First-principles data

Lu2Ni6B (space group No. 225)
functional: GGA-PBE
volume: 13.0 Å3/atom